First-principles data

Q: What does LAK on r2SCAN geometries give for an In atom (bonded to 5 O; 3.70 Å from the defect) at interstitial H (charge -1; as a hydroxyl; nearest metals Ga at 2.4 Å, In at 2.5 Å, Zn at 2.6 Å, In at 2.6 Å and Ga at 3.5 Å) in amorphous InGaZnO4 (cooled at 3 K/ps) (remark: such values missed their lab check, which had only other elements; a learned potential made the glass; metals trap two of the electrons, and in HSE06 such forms are almost never as stable as charge +1; includes a lasting rearrangement of the glass)?
A: The ¹¹⁵In NQCC (C_Q) is -214 MHz.